Calculated properties

1. gallium zinc oxide (amorphous, 1 Ga per 2 Zn), Zn atom (bonded to 4 O; 3.76 Å from the defect) at an O vacancy (charge 0; the missing O was bonded to 1 Ga and 2 Zn; nearest metals Ga at 1.5 Å, Zn at 1.5 Å, Zn at 1.9 Å, Ga at 3.0 Å and Zn at 3.3 Å): HSE06 on r2SCAN geometries (remark: such values missed their lab check; a learned potential made the glass) ⁶⁷Zn quadrupolar coupling constant C_Q 14.4 MHz
2. gallium zinc oxide (amorphous, 2 Ga per 1 Zn), Zn atom (bonded to 4 O and 1 H; to 4 O without the defect; 2.19 Å from the defect) at an O vacancy with one H 2.3 Å away (charge -1; as H on metal; the missing O was bonded to 2 Ga and 1 Zn; the metals nearest to the vacant site are Zn at 1.2 Å, Ga at 1.7 Å, Ga at 2.5 Å, Ga at 3.0 Å and Ga at 3.1 Å): DFT-r2SCAN (remark: such values missed their lab check; a learned potential made the glass; metals trap two of the electrons) ⁶⁷Zn quadrupolar coupling constant C_Q -19.2 MHz, η_Q 0.44
3. amorphous In-Zn oxide (In:Zn = 1:3), Zn atom (bonded to 4 O; 3.05 Å from the defect) at interstitial H (charge +1; as a hydroxyl; nearest metals Zn at 2.4 Å, Zn at 2.5 Å, Zn at 2.7 Å, In at 2.8 Å and Zn at 3.0 Å): LAK on r2SCAN geometries (remark: such values missed their lab check; a learned potential made the glass) ⁶⁷Zn quadrupolar coupling constant C_Q -15.9 MHz
4. amorphous In-Zn oxide (In:Zn = 1:1), Zn atom (bonded to 4 O; 3.65 Å from the defect) at interstitial H (charge -1; as H on metal; nearest metals In at 1.9 Å, Zn at 2.0 Å, In at 2.2 Å, In at 3.0 Å and In at 3.4 Å): HSE06 on r2SCAN geometries (remark: such values missed their lab check; a learned potential made the glass; usually not the lowest form at this charge; includes a lasting rearrangement of the glass) ⁶⁷Zn quadrupolar coupling constant C_Q 18.7 MHz
5. amorphous 1:2:1 indium-gallium-zinc oxide, Zn atom (bonded to 5 O; 2.87 Å from the defect) at an O vacancy holding two H (charge +2; as one H on metal and a hydroxyl; the missing O was bonded to 2 Ga and 1 Zn; nearest metals Ga at 1.6 Å, Zn at 2.7 Å, Ga at 2.8 Å, Ga at 2.8 Å and Ga at 3.1 Å): DFT-r2SCAN (remark: such values missed their lab check; a learned potential made the glass) ⁶⁷Zn quadrupolar coupling constant C_Q -26.6 MHz, η_Q 0.39
6. amorphous In-Ga-Zn oxide (In:Ga:Zn = 2:1:3), Zn atom (bonded to 3 O; to 4 O without the defect; 3.46 Å from the defect) at an O vacancy holding two H (charge +2; as one H on metal and a hydroxyl; the missing O was bonded to 2 In and 2 Zn; nearest metals In at 2.1 Å, In at 2.2 Å, Zn at 2.6 Å, Zn at 3.1 Å and Zn at 3.2 Å): LAK on r2SCAN geometries (remark: such values missed their lab check; a learned potential made the glass) ⁶⁷Zn quadrupolar coupling constant C_Q 51.0 MHz
7. indium zinc oxide (amorphous, 1 In per 5 Zn), Zn atom (bonded to 4 O; 3.83 Å from the defect) at an O vacancy (charge 0; the missing O was bonded to 4 Zn; nearest metals Zn at 1.6 Å, Zn at 1.8 Å, Zn at 1.8 Å, Zn at 2.2 Å and Zn at 2.7 Å): DFT-r2SCAN (remark: such values missed their lab check; a learned potential made the glass; it may ionize in a larger cell) ⁶⁷Zn quadrupolar coupling constant C_Q 16.1 MHz, η_Q 0.49
8. amorphous Ga-Zn oxide (Ga:Zn = 1:5), Zn atom (bonded to 4 O; 2.56 Å from the defect) at an O vacancy (charge 0; the missing O was bonded to 1 Ga and 3 Zn; nearest metals Ga at 1.6 Å, Zn at 1.7 Å, Zn at 2.6 Å, Zn at 2.8 Å and Ga at 3.2 Å): DFT-r2SCAN (remark: such values missed their lab check; a learned potential made the glass) ⁶⁷Zn quadrupolar coupling constant C_Q 34.6 MHz, η_Q 0.38
9. gallium zinc oxide (amorphous, 1 Ga per 1 Zn), Zn atom (bonded to 4 O at 1.92 to 2.02 Å) (the lower in coupling of 2 such), sample 4, generated by quenching, no defect introduced: r2SCAN with semicore states (remark: such values missed their lab check; a learned potential made the glass) ⁶⁷Zn quadrupolar coupling constant C_Q -20.1 MHz
10. amorphous In-Ga-Zn oxide (In:Ga:Zn = 5:1:6), Zn atom (bonded to 4 O; 3.71 Å from the defect) at an O vacancy (charge +2; the missing O was bonded to 1 In and 3 Zn; nearest metals Zn at 2.2 Å, In at 2.3 Å, Zn at 2.3 Å, Zn at 2.9 Å and Zn at 3.7 Å): HSE06 on r2SCAN geometries (remark: such values missed their lab check; a learned potential made the glass; includes a lasting rearrangement of the glass) ⁶⁷Zn quadrupolar coupling constant C_Q -22.2 MHz
11. indium zinc oxide (amorphous, 1 In per 2 Zn), Zn atom (neighbours O at 1.88, 1.98 and 2.01 Å; H at 1.68 Å; nearest metal Zn at 2.88 Å; 1.68 Å from the defect) at an O vacancy with two H 4.1 and 4.2 Å away (charge 0; as two H on metals; the missing O was bonded to 4 In; the metals nearest to the vacant site are In at 2.3 Å, In at 2.6 Å, In at 2.6 Å, In at 2.8 Å and Zn at 3.0 Å): LAK on r2SCAN geometries (remark: such values missed their lab check; a learned potential made the glass) ⁶⁷Zn quadrupolar coupling constant C_Q 14.5 MHz, η_Q 0.65
12. amorphous InGaZnO4 (cooled at 3 K/ps), Zn atom (bonded to 4 O; 2.86 Å from the defect) at interstitial H (charge +1; as a hydroxyl; nearest metals Ga at 2.3 Å, Ga at 2.6 Å, In at 2.8 Å, Zn at 2.9 Å and In at 3.0 Å): LAK on r2SCAN geometries (remark: such values missed their lab check; a learned potential made the glass; includes a lasting rearrangement of the glass) ⁶⁷Zn quadrupolar coupling constant C_Q 34.9 MHz
13. amorphous 1:3:6 indium-gallium-zinc oxide, Zn atom (bonded to 5 O; 3.71 Å from the defect) at interstitial H (charge -1; as H on metal; nearest metals In at 1.8 Å, Zn at 1.9 Å, Zn at 2.5 Å, Zn at 3.0 Å and Zn at 3.0 Å): HSE06 on r2SCAN geometries (remark: such values missed their lab check; a learned potential made the glass; usually not the lowest form at this charge) ⁶⁷Zn quadrupolar coupling constant C_Q 9.6 MHz
14. amorphous 1:4:1 indium-gallium-zinc oxide, Zn atom (bonded to 5 O at 2.02 to 2.14 Å), sample 5, generated by quenching, no defect introduced: LAK on r2SCAN geometries (remark: such values missed their lab check; a learned potential made the glass) ⁶⁷Zn quadrupolar coupling constant C_Q 18.1 MHz